DFT results

With r2SCAN+U, we obtain for monoclinic VNbO₅ (space group #9) a volume of 14.4 Å³ per atom.

With DFT-r2SCAN, we obtain for hexagonal InNi₃Ge₂ (space group #191) a volume of 14.7 Å³ per atom.

Calculations on the (100) tetragonal LaPb₄NaSe₆ surface (space group #141) with DFT-r2SCAN yield an ionization energy of 4.68 eV.

In experiments on SnSe (Pnma), the refractive index is 3.8 (at 589 nm). Calculations on hexagonal SnSe (space group #186) (wavelength: 248) with HSE06 with independent particles, at long wavelengths yield a long-wave refractive index by independent particles on HSE06's bands of 2.44 and a long-wave birefringence by independent particles on HSE06's bands of 0.378.